DFT results

We ran r²SCAN on the (0 2 1) face of Sr₂VN₃ in C2/c, #15 (outermost layer Sr, subsurface N, Sr (out of SrN), N (out of SrN), V, N and SrN) and found that its E_CBM − E_SS (lowest unoccupied surface state) is 0.29 eV and its direction-averaged surface stress (tensile positive) is 0.8 N/m.
We ran r²SCAN on the (3 1 0) face of Sr₂Cu(AsO₄)₂ in C2/m, #12 (outermost layer 3 O, subsurface O) and found that its E_CBM − E_SS (lowest unoccupied surface state) is 0.66 eV and its direction-averaged surface stress (tensile positive) is 1.0 N/m.